Calculations on a Ga_Al-Cu_i pair in α-aluminium oxide in R-3c, no. 167 (charge +3, spin 1, about C1 symmetry, nucleus: Cu with 6 O at 1.90 to 1.92 Å and 1 Al at 2.28 Å, part of the defect and with the most spin) with HSE06 (remark: transition-metal guests' couplings missed their lab check; the orbital term is left out, and may be large) yield an axial hyperfine parameter b of copper-63 (A∥ = a_iso + 2b) of -8.64 MHz. Calculations on a N_O-Cu_i pair in monoclinic hafnium dioxide (charge +1, spin 1/2, on the O site with 3 Hf at a mean 2.08 Å, about C1 symmetry, nucleus: Cu with 1 N at 1.90 Å, 3 O at 1.94 to 1.95 Å and 2 Hf at 2.52 to 2.54 Å, part of the defect and with the most spin) with r2SCAN on HSE06 geometries (remark: transition-metal guests' couplings missed their lab check; the orbital term is left out, and may be large) yield an axial hyperfine parameter b of copper-63 (A∥ = a_iso + 2b) of -201 MHz. With PBEsol on HSE06 geometries, we obtain for Mg on Si's site next to interstitial Cu in α-quartz SiO2 in P3221 (charge +2, spin 3/2, about C1 symmetry, nucleus: Cu with 3 O at 1.85 to 1.94 Å, part of the defect, 3.95 Å from the atom with the most spin) (remark: transition-metal guests' couplings missed their lab check; the orbital term is left out, and may be large) an axial hyperfine parameter b of copper-63 (A∥ = a_iso + 2b) of -69.6 MHz.